Computed values

Within r2SCAN, with a core hole, VMg₄O₅ (space group No. 87) is found to have a mean O 1s BE (with core hole) of 531.66 eV and a maximum O 1s BE difference between sites of 0.04 eV. Within r2SCAN, with a core hole, Mo₂Mg₄O₉ (space group No. 15) is found to have a mean O 1s BE (with core hole) of 530.19 eV and a maximum O 1s BE difference between sites of 0.45 eV. Within r2SCAN, with a core hole, Magnéli phase V₆O₁₁ is found to have a mean O 1s BE (with core hole) of 529.45 eV and a maximum O 1s BE difference between sites of 0.75 eV. LiNbO2 (space group P63/mmc) was studied in r2SCAN, with a core hole, where its mean O 1s BE (with core hole) equals 530.98 eV and its maximum O 1s BE difference between sites equals 0.00 eV. spinel-type AlFe₂O₄ was studied in r2SCAN, with a core hole, where its mean O 1s BE (with core hole) equals 529.97 eV and its maximum O 1s BE difference between sites equals 0.15 eV.